First-principles data

B3LYP-D4/C-PCM with no outer waters run on aqueous [CoF(OH)(H2O)4]⁺, octahedral, singlet finished: bond length d(Co-F) = 1.823 angstrom, bond distance between cobalt and the hydroxyl oxygen = 1.836 angstrom, shortest Co–O(water) distance = 1.932 angstrom, max. cobalt–water bond length r(Co–O_w) = 1.991 angstrom
B3LYP-D4/C-PCM with no outer waters run on aqueous-phase [CoF(H2O)5]2+, octahedrally coordinated, singlet spin state finished: bond length d(Co-F) = 1.807 angstrom, shortest Co–O(water) distance = 1.914 angstrom, max. cobalt–water bond length r(Co–O_w) = 1.939 angstrom